DFT results

compound	functional	remark	result
Fm-3m LaSb(100) with a Fm-3m LaTe(100) overlayer	r2SCAN+rVV10	-	W_sep 1.39 J/m²; minimum atom–atom distance between film and substrate 3.19 Å; ΔΦ (LaTe relative to LaSb) -1.11 eV
YSi on Ge(110)	r2SCAN with HSE06 band edges	-	electron barrier height 0.436 eV; hole barrier height 0.217 eV
Al0.625Ga0.375N/In0.25Al0.75N on Al0.625Ga0.375N(0001)	HSE06 with spin–orbit coupling	this method failed a lab check: barrier for holes	VBO (Al₀.₆₂₅Ga₀.₃₇₅N relative to In₀.₂₅Al₀.₇₅N) -0.323 eV
R-3c Cr₂O₃(01-12) with a Pmc2₁ AlGaN₂(100) [wurtzite (11-20)] overlayer	r2SCAN+rVV10	-	W_sep 3.60 J/m²; minimum atom–atom distance between film and substrate 1.83 Å; interface dipole barrier 0.0882 eV